crystal & symmetry & functional & remark & result \\
\hline
CdCN2 & R-3m & r2SCAN & - & elastic tensor component C$_{11}$ 121 GPa; elastic tensor component C$_{12}$ 61.4 GPa; elastic tensor component C$_{13}$ 80.7 GPa; elastic tensor component C$_{33}$ 270 GPa; elastic tensor component C$_{44}$ 10.2 GPa; elastic tensor component C$_{14}$ -0.6 GPa \\
PrPtF$_7$ & P2$_1$/c & r2SCAN & - & elastic tensor component C$_{11}$ 92.8 GPa; elastic tensor component C$_{12}$ 27.1 GPa; elastic tensor component C$_{13}$ 43.4 GPa; elastic tensor component C$_{22}$ 48.7 GPa; elastic tensor component C$_{23}$ 36.3 GPa; elastic tensor component C$_{33}$ 80.3 GPa \\
Bi$_6$Ti$_3$WO$_{18}$ & P1 & r2SCAN & - & elastic tensor component C$_{11}$ 183 GPa; elastic tensor component C$_{12}$ 10.8 GPa; elastic tensor component C$_{13}$ 57.3 GPa; elastic tensor component C$_{22}$ 152 GPa; elastic tensor component C$_{23}$ 41.3 GPa; elastic tensor component C$_{33}$ 104 GPa \\
BaNiAgP & P4/nmm & r2SCAN & - & elastic tensor component C$_{11}$ 108 GPa; elastic tensor component C$_{12}$ 27.6 GPa; elastic tensor component C$_{13}$ 31.2 GPa; elastic tensor component C$_{33}$ 80.6 GPa; elastic tensor component C$_{44}$ 9.6 GPa; elastic tensor component C$_{66}$ 37.2 GPa \\
Sr$_3$Au$_2$P$_4$ & C2/m & r2SCAN & elastically unstable & elastic tensor component C$_{44}$ 5.2 GPa; elastic tensor component C$_{55}$ 24.8 GPa; elastic tensor component C$_{66}$ 3.3 GPa; elastic tensor component C$_{15}$ -4.8 GPa; elastic tensor component C$_{25}$ -0.6 GPa; elastic tensor component C$_{35}$ -1.2 GPa \\
FeRh$_7$ & Fm-3m & r2SCAN & - & elastic tensor component C$_{11}$ 404 GPa; elastic tensor component C$_{12}$ 196 GPa; elastic tensor component C$_{44}$ 186 GPa \\
Mn$_2$Zn$_6$Ga & Fmmm & r2SCAN & - & elastic tensor component C$_{11}$ 131 GPa; elastic tensor component C$_{12}$ 64.2 GPa; elastic tensor component C$_{13}$ 73.5 GPa; elastic tensor component C$_{22}$ 135 GPa; elastic tensor component C$_{23}$ 63.3 GPa; elastic tensor component C$_{33}$ 139 GPa \\
Sr$_2$AgZn$_3$ & Cm & r2SCAN & - & elastic tensor component C$_{46}$ 6.4 GPa \\
Al$_2$HfO$_5$ & Cmcm & r2SCAN & - & elastic tensor component C$_{11}$ 304 GPa; elastic tensor component C$_{12}$ 137 GPa; elastic tensor component C$_{13}$ 140 GPa; elastic tensor component C$_{22}$ 334 GPa; elastic tensor component C$_{23}$ 98.7 GPa; elastic tensor component C$_{33}$ 235 GPa \\
MnP4O11 & P21/c & r²SCAN+U & - & elastic tensor component C$_{46}$ 2.9 GPa \\
NiPd$_6$Zn$_2$ & Fmmm & r2SCAN & - & elastic tensor component C$_{11}$ 233 GPa; elastic tensor component C$_{12}$ 158 GPa; elastic tensor component C$_{13}$ 116 GPa; elastic tensor component C$_{22}$ 201 GPa; elastic tensor component C$_{23}$ 152 GPa; elastic tensor component C$_{33}$ 232 GPa \\
Ti$_2$Pd$_3$Cu & P4mm & r2SCAN & - & elastic tensor component C$_{11}$ 209 GPa; elastic tensor component C$_{12}$ 175 GPa; elastic tensor component C$_{13}$ 132 GPa; elastic tensor component C$_{33}$ 278 GPa; elastic tensor component C$_{44}$ 75.0 GPa; elastic tensor component C$_{66}$ 111 GPa \\